| Compound | Symmetry | Theory | Remark | Formation energy from the elements [eV/atom] |
|---|---|---|---|---|
| Ca6SnSiNF | F-43m | r²SCAN | - | -1.3 |
| Ga2N8Sn3Zn3 | P-4, no. 81 | WC | doubtful: it includes the strain energy of another functional's geometry | -0.1 |
| AsGa4N3 | Cm, no. 8 | GGA-PBEsol | - | -0.2 |
| Ag3AuLa6 | Amm2, no. 38 | MACE-MPA-0 (machine-learned potential) | - | -0.3 |
| AsGeSbSr2 | P-1, no. 2 | GGA-PBEsol | doubtful: it relaxed to a cell whose proportions differ from the given one's by over 8% | -0.8 |
| potassium metathioborate (KBS2) | R-3c, no. 167 | PET-OMat-S+D3(BJ) (machine-learned potential) | - | -1.0 |
| N3WY | Pmc2_1, no. 26 | r²SCAN+SOC | doubtful: it includes the strain energy of another functional's geometry | -1.2 |
| AgCl6CuTl2 | I4/mmm, no. 139 | r²SCAN+SOC | doubtful: it includes the strain energy of another functional's geometry | -0.9 |